Calculated properties

compound, symmetry, case, method, remark, result
rhombohedral Co₃MoGeSi₃, R3, -, PET-OMat-S (machine-learned potential), -, C44 82.37 GPa
tetragonal Ni₆PtCo, P4/mmm, -, PET-OMat-S (machine-learned potential), -, C44 123.4 GPa
MgCdO2, P4/mmm, -, PET-OMat-S (machine-learned potential), -, C44 70.76 GPa; Poisson's ratio from the Hill-averaged bulk and shear moduli 0.296; vL (polycrystal) 6.128 km s⁻¹; transverse sound velocity vt of the polycrystalline aggregate 3.297 km s⁻¹; Debye temperature derived from elastic moduli 478.2 K
rhombohedral ordered GaP₀.₈As₀.₂, R3m, -, GFN1-xTB (tight binding), -, C44 33.40 GPa
trigonal Sn₂Cu₂CeLa, P3̄m1, -, MACE-MPA-0 (machine-learned potential), -, C44 43.76 GPa
Ga4AlIn3Sb8, R3m, -, MACE-MPA-0 (machine-learned potential), -, C44 18.92 GPa; Poisson's ratio from the Hill-averaged bulk and shear moduli 0.295; calculated Vickers hardness (empirical relation) 3.296 GPa; vL (polycrystal) 3.782 km s⁻¹; transverse sound velocity vt of the polycrystalline aggregate 2.041 km s⁻¹; Debye temperature derived from elastic moduli 213.2 K
cubic Ru₃Ta, Pm3̄m, -, r²SCAN, -, C44 183.2 GPa; Poisson's ratio from the Hill-averaged bulk and shear moduli 0.303; vL (polycrystal) 5.916 km s⁻¹; transverse sound velocity vt of the polycrystalline aggregate 3.147 km s⁻¹; Debye temperature derived from elastic moduli 428.6 K
rhombohedral Zn₃Cd₂S₄Se, R3m, -, Stillinger-Weber (force field), -, C44 27.95 GPa
trigonal Mo₂Nb₃ZrC₃, P3m1, -, PET-OMat-S (machine-learned potential), -, C44 56.01 GPa; Poisson's ratio from the Hill-averaged bulk and shear moduli 0.324; vL (polycrystal) 6.280 km s⁻¹; transverse sound velocity vt of the polycrystalline aggregate 3.202 km s⁻¹; Debye temperature derived from elastic moduli 442.4 K
Ga2S3, P-3m1, -, LDA, doubtful, C44 6.79 GPa; Poisson's ratio from the Hill-averaged bulk and shear moduli 0.305
trigonal SnSi₂, P3̄m1, -, PBEsol, -, C44 39.06 GPa
cubic PbGe, F4̄3m, on the lattice of PbSn, MS2, -, C44 17.93 GPa